Simulation summary

Crystal	Functional	Remark	Absolute Seebeck coefficient at 300 K [μV/K]
melt-quenched amorphous zirconium-tungsten-nitrogen (50 at.% Zr, 10 at.% W and 40 at.% N)	DFT-r2SCAN	a learned potential made the glass; some cells are partly ordered; not converged	-1.1
amorphous tungsten-nickel-boron-phosphorus (40 at.% W, 30 at.% Ni, 10 at.% B and 20 at.% P)	DFT-r2SCAN	a learned potential made the glass; not converged	4.2
a-Mo0.38Si0.31W0.18Ni0.13	DFT-r2SCAN	a learned potential made the glass; not converged	-1.1
amorphous tantalum-tungsten-silicon-carbon (40 at.% Ta, 40 at.% W, 10 at.% Si and 10 at.% C)	DFT-r2SCAN	a learned potential made the glass; not converged	-1.4